[r²SCAN+rVV10] Se1 Te3 W2 (space group Pm, monoclinic): compression modulus = 41 GPa
[r²SCAN] Mg2 Mn1 Pd4 Sb1 (space group R-3m, rhombohedral): compression modulus = 120 GPa